Simulation summary

Within DFT-PBEsol, CuGaO2 (P3m1) is found to have a density of states within about 0.2 eV of the Fermi level of 0.418 states/eV per atom, a mean Fermi velocity of 1.255 10⁵ m/s, a largest spin moment on one atom of 0.068 μB and a spin polarisation near the Fermi level of -14.18 %.
Within DFT-PBEsol, Ge2OF5 (C2/m) is found to have a mean electron effective mass of 0.57 m_e.
Within DFT-PBEsol, tetragonal LaMg₇ (P4/mmm) ((001) in-plane biaxial strain of +2%) is found to have a density of states at the Fermi level of 0.567 states/eV per atom, an energy relative to the unstrained cell of 3.090 meV/atom and a mean in-plane stress, positive in tension of 0.974 GPa.
Within DFT-r2SCAN, Zr3SiO8 (Pmmm) is found to have a calculated band gap of 1.90 eV.